r2SCAN+rVV10 gives La6ThIn (space group Fm-3m) a density of 7.47 g/cm³, an energy above competing phases of 57 meV/atom, a cohesive energy of 4.44 eV/atom and a states at Fermi level of 1.09 per eV per atom.